polar orthorhombic (Pca21) ZrO2 with Se on 1.56% of the anion sites, stress-free, Zr32O63Se cell, lowest unconstrained path found for polarization reversal in 32 formula units / LDA (remark: not checked against measurements) / polarization reversal barrier: 37.4 meV per formula unit